compound, system, theory, remark, result
"hydroxylated α-Al2O3(0001), with 15.3 bridging OH per nm²", "band of the wag of CH2 bonded to two C (one mode per cell) at the reacting site after the step Ru(chd)(CO)3 → Ru(chd)(CO)2* + CO (chd = 1,3-cyclohexadiene), 1.4 nm² cell", r2SCAN+rVV10, such values missed their lab check in r2SCAN+rVV10; the product may have lower forms, vibrational frequency in the harmonic approximation 1335 cm⁻¹
amorphous SiO2 on monolayer MoS2, added F atom (bonded to 1 H at 1.02 Å; 0.9 Å into the amorphous SiO2 from the interface) at an S vacancy with added 2 F (charge 0; 0.8 Å into the monolayer MoS2 from the interface) in a stack, r2SCAN ΔSCF on HSE06+D3(BJ) geometries, atoms' shifts narrowly missed their lab check; one small model of the interface, "F 1s core binding energy relative to E_V of monolayer MoS2, with one-line calibration to experiment 682.14 eV"
a Si vacancy near the interface of Si4O5N2 on Si(001), "3.3 Å into the Si from interface 2, at a site bonded to 4 Si", hybrid DFT (HSE06), one site in one model; includes a wider rearrangement of the stack; the carrier is trapped on other atoms nearby; its rebonding leaves an atom further out short of a bond; not converged with the cell's size; a broken-symmetry spin state; this method missed its lab check, defect level (0/-2) above E_V of a-Si4O5N2 3.33 eV; trap level (0/-2) below E_C of a-Si4O5N2 2.68 eV
O_i near the Al2O3/Al0.25Ga0.75N(0001) interface, "5.4 Å into the Al0.25Ga0.75N from interface 2, the N face, (000-1), of Al0.25Ga0.75N against Al2O3, bonded to 2 Al + 2 Ga at charge +2, bonded to 2 Al + 1 N at charge 0, Fermi level at the VBM of Al0.25Ga0.75N, against O2 molecules", hybrid DFT (HSE06), one site in one model; not checked against measurements, E_f (q = 0) 0.99 eV
α-cristobalite SiO2(101) with 4.9 single silanols per nm², "band of the bend of OH bonded to Si (the lower in wavenumber of 2 such; one mode per cell) at the reacting site after the step Zn-O-H* + Hf(NMe2)4 → Zn-O-Hf(NMe2)3* + HNMe2 (earlier: ZnMe2 binds at O-H and loses Me as CH4, then H2O replaces the grafted group's Me with OH, releasing CH4), 1.6 nm² cell", DFT-PBEsol, "not checked against measurements; the product may have lower forms; rough, from few k-points", "infrared band strength per cell, summed over the two in-plane axes 67 km/mol"
an N dangling bond (backed by two Al and one Ga) with Se in place of the N near the interface of Si3N4 on the polar faces of Al0.25Ga0.75N, "1.0 Å into the Al0.25Ga0.75N from interface 2, the N face, (000-1), of Al0.25Ga0.75N against Si3N4", HISS, one site in one model; the carrier is trapped on other atoms nearby; its depth differs with its charge; the same calculation in HSE06 missed its lab check, (+2/+1) charge transition level above the VBM of Al0.25Ga0.75N 1.18 eV
BF2* dissociation to BF* + F* at the (111) surface of platinum, -, harmonic transition-state theory on RPBE//rev-vdW-DF2, -, "log10 of the forward rate constant in s⁻¹ at 200 °C -3.0; log10 of the forward rate constant in s⁻¹ at 300 °C -0.3; log10 of the forward rate constant in s⁻¹ at 400 °C 1.6; log10 k_b (s⁻¹ per site, unit coverages) at 300 °C 9.9"
"aqueous cleavage of the Si-C bond of SiF3-CH=CH2 (a cluster model of a low-k film, as made or after a plasma) by acid hydrolysis with H3O⁺", "1 M etchant, 3 more waters treated explicitly, associative channel, distinct from the lowest-lying path found", ωB97M-V/C-PCM//B3LYP-D4, "this method missed its lab check; probably too high, as the hydronium must stay beside the bond", Gibbs free energy of activation ΔG‡ at 25 °C for the greatest climb from the reactants or any previously reached minimum 164.0 kJ/mol